Simulation summary

[MACE-MPA-0 (machine-learned potential)] rhombohedral Hg2Be3S3Te2 [R3m, #160] (remark: without LO-TO splitting): maximum zone-center phonon frequency (no LO-TO splitting) = 587 cm^-1